Calculated properties

Formula, Space group, System, Method, Remark, Result
"Si(100)-(2×1), with one F on each dimer atom", -, "surface Si atom (bonded to F and 2 Si, and to F of the adsorbate; 1.5 Å below the adsorbate-free surface's top heavy atom) beside reacted NF3 (split into N (on Si) and 3 × F (on Si)), coverage 0.85 per nm²", r2SCAN+rVV10, other products may be lower, d(Si–F) 1.60 angstrom; Si–Si bond length 2.34 angstrom; distance from surface Si to the bonded F atom of the adsorbate 1.59 angstrom
bare AlN(10-10), -, "N atom (bonded to 2 C and Hf, and to Al of the surface; one of 3 alike) of intact adsorbed Hf(NMe2)4, coverage 0.59 per nm²", PBEsol ΔSCF on r2SCAN+rVV10 geometries, "not checked against measurements; partly dissociated, with a bond stretched by over 18%", "N 1s XPS peak shift in binding energy, with N bonded to 2 C and one Hf in vapor-phase Hf(NMe2)4 set to zero 0.58 eV"
a-SiO₂ with a low mass density, -, "reaction Si-O + HCl → Si-Cl + H-O of one molecule with one Si-O bond, one typical bond, r = 1.62 Å, θ(Si–O–Si) = 129°, nearest neighbors of attacked Si: 4 O, of leaving O: 2 Si", r2SCAN+rVV10, the glass is a bond-switching model, zero-point contribution to the precursor-state energy (referenced to the gas-phase molecule and pristine glass) 0.04 eV; transition-state ΔZPE with respect to the free molecule and the bare glass 0.11 eV; ΔE_ZPE for the reaction (starting from the free gas and the empty glass) 0.13 eV
amorphous oxide of Ga and Zn in the atomic ratio 2:1, -, "Zn atom (bonded to 4 O; 3.72 Å from the defect) at interstitial H (charge -1; as a hydroxyl; nearest metals Ga at 2.4 Å, Ga at 2.4 Å, Ga at 2.6 Å, Ga at 2.9 Å and Ga at 3.0 Å)", r2SCAN, "not checked against measurements; a learned potential made the glass; metals trap two of the electrons; includes a lasting rearrangement of the glass; without the cell's charged background, about 0.2 eV higher per unit of positive charge; with the core hole its sign may differ", initial-state Zn 1s binding energy relative to the average for zinc in the defect-free film 0.08 eV; initial-state ΔBE(Zn 1s) vs. the same atom without the defect 0.20 eV
the reaction WCl* → W* + Cl* on Si-terminated tetragonal WSi2(112) precovered with 4.8 I per nm², -, 1.24 nm² cell, harmonic transition-state theory on optB88-vdW//rev-vdW-DF2, "the same calculation in rev-vdW-DF2 missed its lab check on clean surfaces' barriers; the surface itself rearranges; the layer rearranges into a higher form than its reference, and a lower one may exist; the saddle has no imaginary mode on a rigid slab", "log10(k_rev/s⁻¹) at 300 °C, per site at unit coverages 9.9"
CF₂ on clean Ag(111), -, associative (non-dissociative) adsorption at 0.87 nm⁻², r2SCAN+rVV10, -, "min. d(C–Ag), adsorbate C to surface Ag 2.25 angstrom; largest Δr(C–F) upon adsorption 0.031 angstrom"
Zr₂Al₂O₇ in non-crystalline form, -, "reaction Zr-O + H2 → Zr-H + H-O of one molecule with one Zr-O bond, one Zr–O bond, d = 2.23 Å, picked to give a low TS energy, attacked Zr with CN(O) = 7, leaving O with CN(Zr) = 3, angles to the bond 87° and 146°, before the molecule approaches", r2SCAN+rVV10, a learned potential made the glass, net Bader charge of the zirconium atom under attack 2.64 e; Bader effective charge of the departing O atom -1.28 e
TaB₂, "P6/mmm, #191", interstitial silver atom, RPBE on r2SCAN geometries, not checked against measurements; it pushes an atom of B off its site, E_sol(Ag) vs. bulk Ag 9.17 eV